Simulation summary

Q: What does LDA give for SnZnSe2 in P4mm (on the lattice of SnZnS2)?
A: The density of states within about 0.2 eV of the Fermi level is 0.278 states/eV per atom and the mean Fermi velocity is 5.049 10⁵ m/s.

Task: estimate the PBE result for TiNbSi4 in F222 (-0.8% uniaxial strain along [100]).
Answer: density of states within about 0.2 eV of the Fermi level 0.268 states/eV per atom, energy relative to the unstrained cell 0.957 meV/atom and uniaxial stress, positive in tension -2.745 GPa

Q: What does PBEsol give for Pb$_2$ZrTaO$_6$ in P4/mmm, No. 123?
A: The density of states within about 0.2 eV of the Fermi level is 0.324 states/eV per atom.

Task: estimate the PBE+rVV10L result for Cu$_3$GeO$_4$ in Cm, No. 8 (under 3 GPa pressure).
Answer: density of states within about 0.2 eV of the Fermi level 0.578 states/eV per atom

Q: What does LDA give for ReSSe in R3m, No. 160 (in the HfSSe lattice)?
A: The density of states within about 0.2 eV of the Fermi level is 0.561 states/eV per atom and the mean Fermi velocity is 3.362 10⁵ m/s.

Task: estimate the PBE result for AgCuAl3 in P2/m.
Answer: density of states within about 0.2 eV of the Fermi level 0.276 states/eV per atom

Task: estimate the r2SCAN result for H-phase Ti$_2$AlN.
Answer: density of states within about 0.2 eV of the Fermi level 0.456 states/eV per atom

Q: What does TPSS give for HfSi$_4$C$_3$Ge$_2$ in I-4m2, No. 119?
A: The density of states within about 0.2 eV of the Fermi level is 0.272 states/eV per atom.